{"compound": "elementary step RuO(OH)* + H* → RuO* + H2O* on Al/Ru-terminated RuAl(110)", "method": "harmonic transition-state theory on r2SCAN+rVV10//rev-vdW-DF2", "remark": "the same calculation in rev-vdW-DF2 missed its lab check on barriers; the saddle is only one stage's, and another may be higher; DFT didn't follow the whole path; the slab's lower magnetic state isn't used", "log10 of the forward reaction rate per site in s⁻¹ at unit coverages and 200 °C": -5.7, "log10 of the forward reaction rate per site in s⁻¹ at unit coverages and 300 °C": -2.3, "log10 of the forward reaction rate per site in s⁻¹ at unit coverages and 400 °C": 0.2, "log10 of the backward rate constant in site⁻¹ s⁻¹ at 300 °C and unit coverages": 7.7}
{"compound": "hexagonal La2O3", "system": "vanadium-on-La substitution, net spin moment: 1 μB for charge +1, 2 μB for charge 0", "method": "HSE06", "remark": "the host also self-traps holes; such values missed their lab check", "full width at half maximum of the emission band at 0 K for hole capture at charge 0 [eV]": 0.56}
{"compound": "vitreous LaAlO3", "system": "reaction Al-O + CH3OH → Al-OCH3 + H-O of one molecule with one Al-O bond, at one 1.72 Å bond of the attacked AlO4 unit, selected for low transition-state energy, the leaving O bound to 1 Al and 2 La at 103° and 143° from the bond", "method": "PBE0-D3(BJ) on r2SCAN+rVV10 geometries", "remark": "barely checked against measurements; a learned potential made the glass; other bonds change too; probably about 0.2 eV too low, to judge by coupled cluster on molecules; the search is unsure in glasses with a metal; the attacked bond doesn't fully break; a higher saddle may lie on the way", "energy of the activated complex relative to the free gas and the bare glass [eV]": 0.60}
{"compound": "thermal ALD of CuAl2 on Al/Cu-terminated θ-CuAl2(101) from Cu(hfac)(cod), then AlH(CH3)2", "system": "doses: 10 Pa for 2 s then 100 Pa for 10 s, with 5 s purges, cod: 1,5-cyclooctadiene, hfac: hexafluoroacetylacetonate", "method": "a mean-field microkinetic model on rev-vdW-DF2 (worse than guessing on published processes)", "remark": "this model missed its lab check; the precursor already loosens a ligand as it lands; the model has no sink for the precursor's carbon, so any that stays limits growth; saturation is unsure, as dense layers rebuild the surface; no growth of CuAl2, with solid AlF3 favoured; that may be false, as this functional puts deposition too far uphill; the co-reactant alone keeps depositing its own metal", "net Al deposition per ALD cycle at 100 °C [atoms/nm²]": 0.00, "net Cu deposition per ALD cycle at 100 °C [atoms/nm²]": 0.00}
{"compound": "[TeO3]²⁻ dissolved in water", "system": "trigonal-pyramidal shape, multiplicity 1", "method": "ωB97M-V/SMD//B3LYP-D4 with 12 explicit outer waters", "mean net charge of the outer water shell from IAO population analysis [e]": -0.86}
{"compound": "cluster of 5 Ag atoms on adsorbate-free Ge(100) in the p(2×2) buckled-dimer reconstruction", "system": "most favorable adsorption geometry found, cluster unreacted with the surface", "method": "rev-vdW-DF2", "remark": "the same calculation in r2SCAN+rVV10 missed its lab check; may include a change of the surface itself", "cluster binding energy per atom vs. separated adatoms on the surface (positive = bound) [eV]": 0.24}
{"compound": "alpha-Al2O3", "space_group": "R-3c", "system": "Hf on Al's site next to Zr on Al's site, charge -1, spin 1/2, about C1 symmetry, nucleus: O with 2 Al at 1.74 to 1.82 Å, 1 Hf at 2.09 Å and 1 Zr at 2.11 Å, 2.11 Å from the atom with the most spin", "method": "HSE06", "isotropic ¹⁷O HFCC [MHz]": 1.68, "anisotropic part b of the ¹⁷O hyperfine interaction (A∥ = a_iso + 2b) [MHz]": -3.73, "¹⁷O quadrupole coupling constant [MHz]": -2.30, "nuclear quadrupole coupling asymmetry η": 0.42, "spin density integrated over the atom's Voronoi cell [electrons]": 0.051, "p-projected spin magnetization within the atom's PAW sphere [electrons]": 0.013}
{"compound": "Ga-substituted polar orthorhombic Hf0.25Zr0.75O2 with Ga on 6.25% of cation sites and 1.56% of the O sites vacant to compensate it", "system": "zero stress, one Zr23Hf7Ga2O63 special quasirandom structure (SQS)", "method": "HSE06", "mean static dielectric constant at fixed strain": 26.1, "static k value along the long a-axis at fixed strain": 20.4, "static dielectric constant along b at fixed strain": 26.7, "εcc(0) at fixed strain, c being the polar axis": 31.1}